Relaxed structures from a DFT study of RuCp2 adsorbed on amorphous Al2O3 with 7.2 OH per nm²

They can include metastable forms and reference structures, such as a clean host or a free molecule. Learned potentials proposed many of the starting structures, and made any amorphous part.

A slab (Al36C10H24O61Ru), relaxed in r2SCAN+rVV10 with the first 52 atoms held:
132
Lattice="10.3634 0 0 -0.0736 10.699 0 0 0 33" pbc="T T F"
H 0.559 4.656 5
H 9.607 0.713 5.199
H 5.632 10.403 5.731
O 0.467 5.129 5.829
O 9.748 10.666 5.761
H 9.216 6.821 6.071
O 5.081 10.394 6.52
H 5.85 3.325 6.611
H 1.074 0.032 6.696
O 8.667 6.339 6.703
O 9.895 2.857 6.856
O 7.309 9.059 6.923
O 7.394 1.112 7.008
O 5.21 2.731 7.013
O 2.407 3.369 7.13
Al 9.449 4.684 7.081
Al 1.776 5.05 7.104
O 2.843 6.349 7.106
Al 8.641 10.293 7.097
O 1.708 0.529 7.281
Al 1.059 2.227 7.485
Al 5.694 1.061 7.626
O 7.882 4.029 7.639
O 9.609 8.793 7.656
Al 5.698 9.097 7.78
Al 8.473 2.212 7.85
Al 8.071 7.673 7.858
O 3.776 9.044 8.201
Al 3.864 3.176 8.336
O 0.419 4.942 8.326
O 9.387 0.712 8.424
Al 3.141 7.388 8.432
O 4.031 1.361 8.509
O 6.329 7.542 8.528
Al 2.936 10.63 8.5
O 5.972 10.427 8.972
Al 6.879 4.149 9.114
O 0.801 2.328 9.245
O 5.134 4.168 9.174
Al 10.305 8.272 9.16
O 1.593 7.613 9.329
O 9.011 7.104 9.36
O 7.605 2.534 9.503
O 2.728 4.054 9.619
Al 0.226 0.58 9.739
O 4.096 6.629 9.674
Al 0.954 4.024 9.782
O 1.936 10.629 9.955
O 7.274 5.504 10.122
Al 5.875 6.843 10.183
O 9.971 9.604 10.252
Al 4.009 4.947 10.604
Al 5.888 10.121 10.642
Al 8.896 5.933 10.704
O 10.053 4.539 10.956
Al 8.017 1.817 11.086
Al 1.98 7.266 11.082
O 9.745 1.332 11.207
O 6.369 8.445 11.192
O 4.386 10.525 11.496
O 6.89 0.555 11.573
O 2.475 5.651 11.567
O 5.231 5.972 11.625
O 4.524 3.563 11.745
O 0.25 7.405 11.651
Al 2.548 10.392 11.692
Al 10.089 9.112 11.898
O 2.715 8.533 12.069
O 7.647 3.134 12.175
O 2.302 1.422 12.32
O 8.601 5.908 12.518
O 0.865 10.222 12.541
Al 0.381 1.201 12.713
Al 3.496 2.585 12.798
Al 6.017 3.333 12.761
Al 9.652 4.334 12.812
Al 7.053 8.494 12.875
Al 5.335 0.226 13.043
O 8.804 8.601 12.958
Al 2.26 5.356 13.307
Al 5.115 6.14 13.329
O 0.304 2.903 13.36
O 5.074 1.912 13.469
O 0.537 5.496 13.532
Al 9.938 7.018 13.457
H 1.251 3.247 13.647
O 2.635 3.739 13.767
O 6.481 7.134 13.813
O 6.608 9.981 13.782
O 9.366 0.924 13.909
O 6.031 4.703 13.916
O 3.477 6.578 13.884
Al 2.818 8.348 13.947
O 3.865 10.002 13.9
Al 7.631 5.611 14.103
O 0.949 8.031 14.168
O 8.644 4.114 14.36
Al 8.029 10.644 14.653
Al 9.152 2.49 14.898
O 8.844 6.718 14.946
H 3.826 10.13 14.866
H 0.735 8.474 14.999
O 7.589 1.535 15.387
H 8.569 7.564 15.356
H 2.582 1.761 15.54
O 2.955 8.69 15.685
H 4.955 3.033 15.752
O 8.522 9.399 15.762
H 6.918 1.734 16.043
H 1.024 5.077 16.075
O 10.067 2.383 16.339
C 3.159 1.887 16.444
H 3.507 6.115 16.4
H 2.71 8.048 16.352
H 0.543 2.81 16.529
C 4.421 2.551 16.558
H 8.896 9.66 16.605
C 1.581 5.137 17.001
C 2.881 5.708 17.18
C 2.772 1.436 17.742
Ru 2.963 3.618 17.758
C 4.816 2.501 17.934
H 1.863 0.903 17.974
C 1.121 4.683 18.277
H 5.718 2.922 18.354
H 0.174 4.202 18.465
C 3.216 5.617 18.567
C 3.795 1.814 18.663
H 4.131 5.966 19.021
C 2.13 4.981 19.243
H 3.8 1.614 19.723
H 2.08 4.766 20.299

A slab (Al36C10H24O61Ru), relaxed in r2SCAN+rVV10 with the first 52 atoms held:
132
Lattice="10.3634 0 0 -0.0736 10.699 0 0 0 33" pbc="T T F"
H 0.559 4.656 5
H 9.607 0.713 5.199
H 5.632 10.403 5.731
O 0.467 5.129 5.829
O 9.748 10.666 5.761
H 9.216 6.821 6.071
O 5.081 10.394 6.52
H 5.85 3.325 6.611
H 1.074 0.032 6.696
O 8.667 6.339 6.703
O 9.895 2.857 6.856
O 7.309 9.059 6.923
O 7.394 1.112 7.008
O 5.21 2.731 7.013
O 2.407 3.369 7.13
Al 9.449 4.684 7.081
Al 1.776 5.05 7.104
O 2.843 6.349 7.106
Al 8.641 10.293 7.097
O 1.708 0.529 7.281
Al 1.059 2.227 7.485
Al 5.694 1.061 7.626
O 7.882 4.029 7.639
O 9.609 8.793 7.656
Al 5.698 9.097 7.78
Al 8.473 2.212 7.85
Al 8.071 7.673 7.858
O 3.776 9.044 8.201
Al 3.864 3.176 8.336
O 0.419 4.942 8.326
O 9.387 0.712 8.424
Al 3.141 7.388 8.432
O 4.031 1.361 8.509
O 6.329 7.542 8.528
Al 2.936 10.63 8.5
O 5.972 10.427 8.972
Al 6.879 4.149 9.114
O 0.801 2.328 9.245
O 5.134 4.168 9.174
Al 10.305 8.272 9.16
O 1.593 7.613 9.329
O 9.011 7.104 9.36
O 7.605 2.534 9.503
O 2.728 4.054 9.619
Al 0.226 0.58 9.739
O 4.096 6.629 9.674
Al 0.954 4.024 9.782
O 1.936 10.629 9.955
O 7.274 5.504 10.122
Al 5.875 6.843 10.183
O 9.971 9.604 10.252
Al 4.009 4.947 10.604
Al 5.89 10.124 10.646
Al 8.893 5.931 10.701
O 10.055 4.546 10.953
Al 8.021 1.815 11.085
Al 1.986 7.271 11.087
O 9.748 1.331 11.206
O 6.371 8.445 11.189
O 4.389 10.522 11.516
O 6.901 0.55 11.572
O 2.474 5.652 11.565
O 5.233 5.971 11.623
O 4.523 3.563 11.75
O 0.261 7.421 11.665
Al 2.547 10.393 11.689
Al 10.089 9.123 11.899
O 2.727 8.535 12.078
O 7.643 3.129 12.172
O 2.314 1.42 12.325
O 8.61 5.921 12.513
O 0.871 10.228 12.536
Al 0.393 1.21 12.71
Al 3.498 2.589 12.809
Al 6.018 3.33 12.762
Al 9.668 4.348 12.812
Al 7.056 8.494 12.869
O 8.807 8.624 12.968
Al 5.329 0.223 13.064
O 0.313 2.915 13.33
Al 2.264 5.352 13.307
Al 5.121 6.135 13.327
O 5.075 1.912 13.48
O 0.545 5.508 13.535
Al 9.956 7.031 13.464
H 1.252 3.249 13.642
O 2.638 3.74 13.778
O 6.484 7.136 13.81
O 6.607 9.976 13.781
O 9.385 0.932 13.908
O 6.043 4.705 13.91
O 3.484 6.564 13.877
O 3.876 9.988 13.947
Al 2.838 8.332 13.955
Al 7.639 5.619 14.093
O 0.967 8.051 14.184
O 8.645 4.12 14.347
Al 8.053 10.63 14.628
Al 9.117 2.49 14.892
O 8.85 6.726 14.94
H 3.908 10.076 14.917
H 0.752 8.461 15.032
H 8.577 7.581 15.337
O 7.584 1.508 15.371
H 3.275 1.525 15.501
O 3.03 8.561 15.715
O 8.573 9.376 15.722
H 5.337 3.244 15.813
H 6.901 1.658 16.043
O 10.077 2.439 16.314
H 2.91 7.787 16.265
C 3.547 2.039 16.409
H 0.373 3.109 16.494
H 5.981 9.663 16.504
C 4.65 2.93 16.584
H 8.63 9.562 16.66
C 5.846 10.084 17.49
C 2.828 1.969 17.638
H 7.748 0.672 17.821
H 1.937 1.386 17.811
C 4.615 3.409 17.93
Ru 4.853 1.236 17.97
H 3.908 9.176 18.108
C 6.811 0.271 18.182
H 5.311 4.103 18.374
C 4.754 9.794 18.362
C 3.49 2.816 18.58
C 6.264 0.524 19.476
H 3.194 2.975 19.605
C 4.967 10.495 19.587
H 6.703 1.153 20.234
H 4.311 10.488 20.444
